DFT results

## Mn₂TaSi (space group Fm-3m, cubic)
r²SCAN results
plasma frequency ωp: 3.18 eV
rms electron group velocity at EF: 2.65 ×10⁵ m/s
figure of merit ρ0λ: 13.5 ×10⁻¹⁶ Ω m²
degree of spin polarization of the current: -100 %

## YTaSi (space group P4/nmm)
r²SCAN results
absolute local spin moment on Y including SOC: 0.21 μB
total spin moment (SOC included): 0.62 μB per formula unit